Simulation summary

Crystal & Symmetry & Functional & Formation energy [eV/atom] \\
\hline
LuCo3B2 & P6/mmm & AM05 & -0.59 \\